Calculated properties

* SrCaO4 in P2/c: r2SCAN meta-GGA (remark: without LO-TO splitting) maximum zone-center phonon frequency (no LO-TO splitting) 888 cm-1